First-principles data

Crystal, Symmetry, System, Method, Remark, Magnetization M [μ_B/atom]
monoclinic Ru6Cu2IrCo6, "Cm, No. 8", "+1.6% strain along [001], no Poisson relaxation", HISS, not the ground state, 1.48
orthorhombic VClBr3, "Pmn2_1, No. 31", under 2 GPa, r2SCAN+D3(BJ), -, 0.20